Calculated properties

crystal & symmetry & case & functional & remark & average nearest-neighbour interatomic distance [angstrom] & slab thickness between the outermost nuclei [angstrom] & minimum nearest-neighbour distance [angstrom] \\
\hline
monoclinic manganese rhenium oxide Mn$_3$ReO$_6$ & P2$_1$/c & (010) slab, t$_{film}$ = 7.8 Å & DFT (r2SCAN) & not the ground state; doubtful & 1.913 & 8.215 & 1.773 \\